Calculated properties

clean Mo(110), full inhibitor layer of hexafluoroacetylacetone (enol) (bound by Hhfac → C5HO2F6* + ½ H2), 1.54 nm² cell, 2.6 molecules per nm² / r2SCAN+rVV10 / mean length of the O-Mo bonds to the surface: 2.14 Å / mean length of the C-Mo bonds to the surface: 2.35 Å / mean length of the F-Mo bonds to the surface: 2.43 Å / mean Bader charge of a molecule's largest adsorbed fragment: -1.80 e / change in the cell's dipole moment from the uninhibited surface (positive if its positive end points outward): -0.35 e Å